First-principles data

Crystal	Symmetry	Case	Theory	Remark	Result
Mn2Co2GeSi	P21/m	(101) surface	RPBE	on (101), C next to Co, Mn and Si, O to Co and Mn	RPBE energy barrier for dissociative chemisorption of CO(g) 0.76 eV; dissociation barrier of adsorbed CO (RPBE) 2.65 eV; RPBE transition-state energy for CO dissociation 0.76 eV; E_ads(dissociated CO, adjacent fragments, RPBE) -1.15 eV
ReAlSi	P4/nmm	(001)-oriented surface	RPBE	on (001), with the saddle 0.58 eV below the gas	RPBE energy barrier for dissociative chemisorption of CO(g) 0.00 eV
MnCoNiGe	F-43m	(110)-oriented surface	RPBE	on (110), C next to Co, Mn and Ni, O to Mn and Ni	RPBE energy barrier for dissociative chemisorption of CO(g) 1.08 eV; dissociation barrier of adsorbed CO (RPBE) 2.68 eV; RPBE transition-state energy for CO dissociation 1.08 eV
Ni2CuAl	Pmma	(012)-oriented surface	RPBE	on (012), C next to Ni, O to Al and Ni	RPBE energy barrier for dissociative chemisorption of CO(g) 0.83 eV; dissociation barrier of adsorbed CO (RPBE) 2.67 eV; RPBE transition-state energy for CO dissociation 0.83 eV